At the r²SCAN+rVV10 level, a vacant O site at the 180° domain wall lying in the (110) plane of the polar o-phase (Pca2₁) of Hf0.5Zr0.5O2 (with the tetragonal pattern reversed and the polar layers in register, cations ordered in planes that alternate along c, charge 0, defect at (0.25, 0.75, 0.25) of the non-polar parent's cell, 3-fold O site, one defect per 74 Å² of wall) (remark: not checked against measurements) shows an energy of attraction between the defect and the domain wall (negative if they repel) of 0.291 eV and an absolute domain-to-domain energy difference of the defect of 0.001 eV.